Calculated properties

| crystal | system | method | remark | result |
|---|---|---|---|---|
| monolayer HfS2 on a polar monolayer of CuInP2Se6 | √3×√3 on 1×1 cells, rotated by 30°, the polar layer strained to fit, the polar layer's dipole away from HfS2, which lies on its side without the Cu | optB86b-vdW | not checked against measurements | valence band offset (HfS2's edge minus the polar layer's) -0.839 eV; valence band edge of HfS2 relative to the vacuum below the polar layer -6.079 eV; conduction band offset (HfS2's edge minus the polar layer's) -0.653 eV; conduction band edge of HfS2 relative to the vacuum below the polar layer -4.898 eV |
| monolayer boron phosphide on a polar monolayer of α-In2Se3-type Ga2Se3 | 2×2 on √3×√3 cells, rotated by 30°, the polar layer strained to fit, the polar layer's dipole away from boron phosphide, which lies on its sixfold side | HSE06 on r²SCAN+rVV10 geometries | not checked against measurements | valence band offset (boron phosphide's edge minus the polar layer's) 0.805 eV; valence band edge of boron phosphide relative to the vacuum below the polar layer -4.252 eV; conduction band offset (boron phosphide's edge minus the polar layer's) 0.882 eV; conduction band edge of boron phosphide relative to the vacuum below the polar layer -2.338 eV |